Q: What does PBEsol (partly with r²SCAN force constants) + T-matrix and Boltzmann transport give for Au on C's site in C [Fd-3m] (neutral, 3 unpaired electrons, 1e20 defects/cm³) (remark: the same calculation in r2SCAN missed its lab check; leaves out scattering by the defect's spin or reorientation; from a small supercell, whose images affect the defect strongly)?
A: The lattice thermal conductivity at 300 K (free paths limited by boundaries to 20 nm) is 64.1 W/(m K), the lattice thermal conductivity at 300 K (free paths limited by boundaries to 100 nm) is 175 W/(m K) and the lattice thermal conductivity at 300 K (free paths limited by boundaries to 1000 nm) is 330 W/(m K).

Task: estimate the PBEsol (partly with r²SCAN force constants) + T-matrix and Boltzmann transport result for the point defect Au_{i} in β-silicon carbide (net charge +1 per defect, number density 1 x 10^20/cm^3, scattering by free charge carriers excluded) (remark: the same calculation in r2SCAN missed its lab check on dopants that give free carriers; the defect's scattering is probably a little low; from a small supercell, whose images affect the defect strongly).
Answer: lattice thermal conductivity at 300 K (free paths limited by boundaries to 20 nm) 25.4 W/(m K), lattice thermal conductivity at 300 K (free paths limited by boundaries to 100 nm) 49.9 W/(m K) and lattice thermal conductivity at 300 K (free paths limited by boundaries to 1000 nm) 74.1 W/(m K)